Simulation summary

compound, symmetry, system, method, remark, result
Na3InCl6, "P-31c, no. 163", "neutral vacant sodium site (site 2 of 2), periodic cell with 40 atoms", TASK, -, M_tot per cell 1 μ_B; max. atomic spin moment ms 0.073 μ_B
(11-20)-oriented YScAl2N4 surface, "R3m, no. 160", film 7.8 angstroms in thickness, DFT (r2SCAN), -, E_surf 2.21 J m⁻²
(0001)-oriented CdSb2 surface, "P-3m1, no. 164", film 21.9 angstroms in thickness, r2SCAN+D4, doubtful: it includes the strain energy of another functional's geometry, E_surf 0.94 J m⁻²
ordered SnS1.5Te0.5, "Pmc2_1, no. 26", "2D sheet, thickness of 2 layers", PBEsol+D3(BJ), -, DOS within ~0.2 eV of EF 0.140 states/eV per atom
Sc8C2N3, C2/m, "(110) surface, 11.0 Å film", DFT (r2SCAN), -, average nearest-neighbor distance 2.181 Å; separation of the film's two opposite outermost atomic planes 9.866 Å; min. internuclear distance 2.099 Å
Ti4FeNi, Cmmm, "(010) surface, 14.3 Å film", DFT (r2SCAN), doubtful, work function 3.84 eV
VSnSe4, "C2/m, no. 12", "2D sheet, 1 ML", rVV10, -, magnetization M 0.18 μB/atom
D022 VAl3, I4/mmm, "Sc substituting for V, 1 in 9", MS-PBEl, -, DOS within ~0.4 eV of EF 0.301 states/eV per atom
(100)-oriented Ir8Rh surface, "I4/mmm, no. 139", film 16.2 angstroms in thickness, MS-B86bl, -, DOS within ~0.2 eV of EF 1.169 states/eV per atom
Y2AuZn5, P21/m, "neutral Zn vacancy (5-fold site), 32-atom cell, from the pure elements", TM, doubtful: it includes the strain energy of another functional's geometry, formation energy E_f 1.41 eV
Ag4CuZn5, P4/mmm, "(110) surface, 8.3 Å film", DFT (r2SCAN), -, work function 4.47 eV
(100)-oriented In2GaTe3 surface, "C2/m, no. 12", film 19.2 angstroms in thickness, DFT (LDA), -, DOS within ~0.2 eV of EF 0.415 states/eV per atom
Rb2K2LiAgAs2, "P-1, no. 2", -, HSEsol, -, conduction-band effective mass 0.25 m_0
MgTiCu4, P4/mmm, "neutral Ti-on-Cu antisite (9-fold site), 24-atom cell", DFT (r2SCAN), -, mean radial displacement of the defect's first coordination shell (positive outward) 0.089 Å; max. displacement of host atoms 0.111 Å
Ag6TeO8, "R-3, no. 148", -, hybrid DFT (HSE06), -, DOS within ~0.4 eV of EF 0.301 states/eV per atom
Ba2ThCu2Se5, C2/m, "(010) surface, 6.3 Å film", hybrid DFT (HSE06), -, calculated E_gap 1.09 eV
V4SiSb2, I4/mcm, "(101) surface, 10.5 Å film", DFT-PBEsol, -, E_surf 1.83 J m⁻²
SrCo3B2, "P6/mmm, no. 191", "neutral vacant cobalt site, vs. pure elements, 36 atoms/cell", hybrid DFT (HSE06), doubtful: it includes the strain energy of another functional's geometry, formation energy E_f 2.08 eV
SnSb2Te4, "R-3m, no. 166", "cadmium substituting for antimony, substitution level 1/8", r2SCAN+rVV10, -, lattice parameter a 4.309 Å; c 41.71 Å; mean dopant–neighbour distance over the 6 closest atoms 3.066 Å; lattice volume change on a per-atom basis -1.943 %
Y4SiGeS2, I-4m2, -, SOGGA, -, DOS within ~0.4 eV of EF 0.275 states/eV per atom
(10-10)-oriented Mg5In surface, "R32, no. 155", film 4.7 angstroms in thickness, DFT (r2SCAN), -, DOS within ~0.2 eV of EF 0.525 states/eV per atom
(001)-oriented Sc5Rh6Ga surface, "Immm, no. 71", film 13.3 angstroms in thickness, hybrid DFT (HSE06), -, DOS within ~0.2 eV of EF 0.439 states/eV per atom
Fe4Ir7Ni, P-3m1, "Ru substituting for Fe (site 1 of 2), 25% Ru", DFT (r2SCAN), -, lattice parameter a 2.694 Å; c 25.76 Å; mean dopant–neighbour distance over the 12 closest atoms 2.685 Å; lattice volume change on a per-atom basis 0.589 %
(010)-oriented La4N2SSe2 surface, "C2/m, no. 12", film 6.0 angstroms in thickness, hybrid DFT (HSE06), -, ionization potential 3.54 eV